{"formula": "triclinic C4H20Al4Cl2P2O6", "sg": "P-1", "xc": "rVV10", "remark": "doubtful: the cell isn't fully relaxed", "min. optical phonon freq. at Γ (imag. as negative) [1/cm]": 53.76}
{"formula": "monoclinic Si2H2Cl4", "sg": "P21/c", "xc": "HISS", "calculated Eg^dir [eV]": 6.441}
{"formula": "orthorhombic GaCdTiMg", "sg": "Pmmm", "xc": "PET-OMat-S (machine-learned potential)", "GH [GPa]": 47.96, "Young's modulus (Voigt–Reuss–Hill average) [GPa]": 119.2, "νH": 0.242, "vL (polycrystal) [km/s]": 4.923, "polycrystalline shear wave velocity [km/s]": 2.872, "Debye characteristic temperature from elastic data [K]": 360.8}
{"formula": "trigonal W3TiS7Te", "sg": "P3m1", "xc": "optB86b-vdW", "ΔHf [eV per atom]": -0.92}
{"formula": "AuCuBi2O2Se2", "sg": "P-4m2", "xc": "WC", "remark": "doubtful: it includes the strain energy of another functional's geometry", "ΔHf [eV per atom]": -0.60}
{"formula": "La4ScGa3O12", "sg": "P-1", "case": "on the lattice of La4AlGa3O12", "xc": "DFT-r2SCAN", "Debye characteristic temperature from elastic data [K]": 539.5}
{"formula": "MgZrIrAl", "sg": "F-43m", "xc": "DFT-PBEsol", "electron effective mass m* [mₑ]": 1.21}
{"formula": "orthorhombic CClF3", "sg": "Cmc21", "case": "under an applied pressure of 3 GPa", "xc": "MACE-MPA-0+D3(BJ) (machine-learned potential)", "volume [Å³ per atom]": 13.8}
{"formula": "triclinic WSeTe", "sg": "P1", "xc": "HSE03", "calculated bandgap energy [eV]": 0.00}
{"formula": "tetragonal SrTe3", "sg": "P-421m", "xc": "DFT-PBEsol", "elastic stiffness c13 [GPa]": 21.29, "elastic stiffness c33 [GPa]": 67.93, "elastic stiffness c44 [GPa]": 23.00, "νH": 0.253, "vL (polycrystal) [km/s]": 3.218, "polycrystalline shear wave velocity [km/s]": 1.850}
{"formula": "monoclinic Gd2BaSe3", "sg": "C2/m", "case": "-0.8% biaxial strain parallel to (100)", "xc": "DFT-PBEsol", "density of states within about 0.4 eV of the Fermi energy [states/eV per atom]": 1.672, "largest atomic spin magnetic moment [μB]": 6.898, "E_strain [meV atom⁻¹]": 1.062, "mean biaxial stress (tension positive) [GPa]": -0.838}
{"formula": "tetragonal Ni8MoV", "sg": "P4/m", "case": "ε_[100] = -1.6%, uniaxial", "xc": "PET-OMat-S (machine-learned potential)", "volume [Å³ per atom]": 11.3}
{"formula": "Y2Cu4As5", "sg": "I4/mmm", "xc": "DFT-PBEsol", "elastic stiffness c33 [GPa]": 135.3, "elastic stiffness c44 [GPa]": 51.22, "νH": 0.299, "vL (polycrystal) [km/s]": 4.844, "polycrystalline shear wave velocity [km/s]": 2.594, "Debye characteristic temperature from elastic data [K]": 334.0}
{"formula": "tetragonal CaB2O4", "sg": "I4/m", "xc": "PBEsol+D3(BJ)", "electron effective mass m* [mₑ]": 1.37}
{"formula": "trigonal ordered CdS0.5Se0.25Te0.25", "sg": "P3m1", "xc": "DFT-PBEsol", "volume [Å³ per atom]": 27.9}
{"formula": "monoclinic Ti2P2O9", "sg": "P21/c", "case": "uniaxial ε_[010] = +1.6%, ε⊥ = 0", "xc": "DD-RSH-CAM", "calculated Eg^dir [eV]": 7.337}